Calculated properties

| compound | symmetry | case | method | remark | result |
|---|---|---|---|---|---|
| Nb2Co2Cu | P4/mbm | - | HSE | - | formation energy 0.2 eV atom⁻¹ |
| indium antimony telluride(10-10) surface | P-3m1, No. 164 | film 7.5 angstroms in thickness | HISS | doubtful: this k-mesh is coarse for a metal | conduction band minimum below the vacuum level 3.9 eV |
| MoIr3 | P63/mmc | Ag substituting for Mo, 1 in 6 | OFR2 | - | near-Fermi-level density of states (DOS, window half-width ≈ 0.4 eV) 0.633 states/eV per atom |
| MgHf2S4(001) surface | C2/m, No. 12 | film 16.4 angstroms in thickness | r2SCAN+rVV10 | doubtful: it includes the strain energy of another functional's geometry | surface formation energy 1.9 J/m² |